Crystal, Symmetry, Functional, Heat of formation [eV/atom]
MnPd4Au2, P1, DFT (r2SCAN), -0.25
NaCaMnBr5, C2/c, r²SCAN+U+rVV10, -1.71
Fe4GaAl5, Pmmm, DFT (r2SCAN), -0.14
RbK2CuF6, P21/c, DFT (r2SCAN), -2.55
TlCr3V2S8, Cm, DFT (r2SCAN), -1.08
C14H8CuN8, Cc, r²SCAN+rVV10, 0.14
YAg2CuF8, P-1, DFT (r2SCAN), -2.43
PbSnBr4, C2/m, r²SCAN+rVV10, -0.90